According to MACE-MPA-0 (machine-learned potential), SiZnZr [P-62m, #189] has a C44 of 85.62 GPa, a Poisson's ratio (Voigt–Reuss–Hill average) of 0.285, a longitudinal sound speed in the polycrystalline material of 5.645 km/s, a shear sound speed (polycrystalline) of 3.096 km/s and an elastic-constant Debye temperature TD of 400.9 K.
According to MACE-MPA-0 (machine-learned potential), AlGaIn2S6 [R3, #146] has a C44 of 18.80 GPa, a Poisson's ratio (Voigt–Reuss–Hill average) of 0.359, a longitudinal sound speed in the polycrystalline material of 5.162 km/s, a shear sound speed (polycrystalline) of 2.421 km/s and an elastic-constant Debye temperature TD of 297.1 K.